Computed values

We ran the study of adsorption in HSE06+D4 (starting from r2SCAN's structures) on rhombohedral HfTaC₂ (101̄4) (R3̄m) and found that its ΔE_H* (HSE06+D4) is -0.04 eV, its ΔE_S* (HSE06+D4) is -1.17 eV and its hydrogen adsorption energy minus sulfur adsorption energy using HSE06 with the D4 dispersion correction is 1.13 eV.

When orthorhombic Nd₃GaO₆ (1 1 0) (Cmc2₁) is calculated with the study of adsorption in HSE06+D4 (starting from r2SCAN's structures) (remark: at this coverage), the ΔE_H* (HSE06+D4) is 0.69 eV.

When perovskite DyFeO₃ (1 0 0) is calculated with the study of adsorption in HSE06+D4 (starting from r2SCAN's structures), the ΔE_H* (HSE06+D4) is -0.83 eV, the adsorption energy E_ads of CH₃ calculated using HSE06 with the D4 dispersion correction is 0.43 eV and the hydrogen adsorption energy minus CH₃ adsorption energy from HSE06 with the D4 dispersion correction is -1.25 eV.

When the (0001) surface of Nb2AlC MAX phase (P63/mmc) is calculated with the study of adsorption in HSE06+D4 (starting from r2SCAN's structures), the ΔE_H* (HSE06+D4) is -1.55 eV.

We ran the study of adsorption in HSE06+D4 (starting from r2SCAN's structures) on the (01-12) surface of delafossite YCuO2 (R-3m) and found that its ΔE_H* (HSE06+D4) is 1.03 eV.

We ran the study of adsorption in HSE06+D4 (starting from r2SCAN's structures) on hexagonal HfRhGa (112̄1) (P6̄2m) (remark: on one of two sides that nearly tie) and found that its ΔE_H* (HSE06+D4) is -0.83 eV.

We ran the study of adsorption in HSE06+D4 (starting from r2SCAN's structures) on the (100) surface of Hf3ZrN4 (Pm-3m) (remark: on one of two sides that nearly tie) and found that its ΔE_H* (HSE06+D4) is -0.63 eV.

We ran the study of adsorption in HSE06+D4 (starting from r2SCAN's structures) on cubic Ba₂InTaO₆ (1 1 0) (Fm3̄m) and found that its ΔE_H* (HSE06+D4) is -1.221 eV.